* Cr3 Cs4 Fe2 Li3 O16 (space group P3), temperature: 300: Boltzmann equation in r2SCAN+U mean width of the phonons, as a share of their frequency, at 300 K by the Boltzmann equation in r2SCAN+U 14.41 %